Calculated properties

We ran r2SCAN on tetragonal Zr$_{2}$Cu in I4/mmm, tetragonal and found that its Zr c-axis RMS displacement at 298 K is 0.085 Å, its u$_{rms}$ of Zr perpendicular to c at 298 K is 0.079 Å, its Cu c-axis RMS displacement at 298 K is 0.129 Å and its u$_{rms}$ of Cu perpendicular to c at 298 K is 0.136 Å.